formula, space group, system, theory, result
body-centered cubic molybdenum, -, under uniaxial strain of -1% in the [110] direction, HLE17, density of states within about 0.2 eV of the Fermi level 0.737 states/eV per atom; mean Fermi velocity 7.650 10⁵ m/s
manganese disilicide, P4/mmm, -, PET-OMat-S (machine-learned potential), energy of formation -0.3 eV per atom